Computed values

Within r2SCAN meta-GGA, Nb3Ru (P4/mmm) is found to have a mean atomic volume of 17 Å^3/atom.
cubic F$_4$Na$_2$Zn (Fd$\bar{3}$m) was studied in r2SCAN meta-GGA, where its mass density equals 3.43 g cm⁻³, its decomposition energy ΔE$_d$ (compound minus competing phases) equals 43 meV/atom and its atomization energy per atom equals 3.80 eV/atom.
Within r2SCAN meta-GGA, Li2SrO2 (Pnma) is found to have an elastic shear modulus of 49 GPa and an elastic modulus (E) of 124 GPa.
CsSc3Ru2Sn (I4/mmm) was studied in r2SCAN meta-GGA, where its mean atomic volume equals 25 Å^3/atom.
Al2Ge2O7 (C2/c) was studied in HSE06 hybrid DFT, where its computed direct gap E$_g$^dir equals 5.62 eV and its computed electronic band gap E$_g$ with SOC included equals 5.62 eV.
Within r2SCAN meta-GGA, the (110) surface of Hg4SeS3 (P-43m) is found to have a surface formation energy of 0.2 J/m^2.
Within GGA-PBEsol, the (10-13) surface of AlTi6O3 (P63/mmc) is found to have a surface formation energy of 2.1 J/m^2.
The (310) surface of cubic Fe$_3$Pt (Pm$\bar{3}$n) was studied in r2SCAN meta-GGA, where its work function φ equals 4.3 eV.
Within r2SCAN meta-GGA, monoclinic OZr (C2/m) is found to have a mass density of 6.52 g cm⁻³, a decomposition energy ΔE$_d$ (compound minus competing phases) of 208 meV/atom, an atomization energy per atom of 6.96 eV/atom and an electronic DOS g(E$_F$) of 0.18 per eV per atom.
monoclinic LuS$_3$Se$_{10}$Te$_{23}$V$_{18}$ (Pm) was studied in r2SCAN meta-GGA, where its formation enthalpy equals -0.7 eV/atom.
tetragonal Be$_3$Cu$_2$Ni$_4$Si$_3$ (I4/mmm) was studied in r2SCAN meta-GGA, where its magnetic moment equals 0.0 Bohr magnetons per atom.
Within r²SCAN+rVV10, an interstitial H atom in orthorhombic BiLuNa$_2$Te$_4$ (Imma) is found to have a H binding energy (one added atom) of -1.58 eV, a ΔV$_{rel}$(H_i) of 3.0 Å³ and a change in total cell magnetisation on addition of one hydrogen atom of 0.00 μB.
V2GaN (P63/mmc) was studied in r2SCAN meta-GGA, where its mean atomic volume equals 12 Å^3/atom.
Within r2SCAN meta-GGA, Ca4HfZr3S12 (R3) is found to have a mean atomic volume of 24 Å^3/atom.
Within the study of doping limits (r²SCAN, against HSE06's band edges), orthorhombic CdP$_2$Si (Pca2$_1$) is found to have a p-type pinning level E$_{pin}$ − E$_{VBM}$ of -0.02 eV, an n-type doping limit (E$_{CBM}$ − E$_F$) of 0.10 eV and a larger of the n-type and p-type doping limits of 0.10 eV.
The (321) surface of cubic Ge$_3$Ru$_4$ (I$\bar{4}$3d) was studied in r2SCAN meta-GGA (remark: perhaps lowered by a distortion), where its surface formation energy equals 1.1 J/m^2.